r2SCAN+U run on NaTi2O4 in Pnma, no. 62 finished: states at the Fermi level = 0.15 per eV per atom
r2SCAN+rVV10 run on NaTl3Sb2Te6 in C2/m, no. 12 finished: states at the Fermi level = 0.44 per eV per atom
DFT (r2SCAN) run on TaPd12Zn3 in P4/mmm, no. 123 finished: states at the Fermi level = 0.82 per eV per atom
DFT (r2SCAN) run on Pd8P2S in C2/m, no. 12 finished: states at the Fermi level = 0.52 per eV per atom